Calculated properties

We ran HSE06 on r²SCAN geometries on heavily tellurium-doped β-Ga₂O₃ (C2/m) with dopants occupying 4.17% of the gallium sites (1.6×10²¹ atoms/cm³) (periodic array of neutral dopants, site beside 6 O, at the undoped r2SCAN lattice, site symmetry m, no spin-orbit coupling) (remark: not checked against measurements; another form is close in energy, and other methods may prefer it) and found that its calculated mean energy of the minority-spin Te s level in the gap (above the valence band edge) is 1.58 eV, its calculated bottom of the minority-spin Te s level in the gap (above the valence band edge) is 1.50 eV, its calculated top of the minority-spin Te s level in the gap (above the valence band edge) is 1.67 eV, its filling of the minority-spin Te s level in the gap is 100 % and its share on Te of the minority-spin Te s level in the gap is 27 %.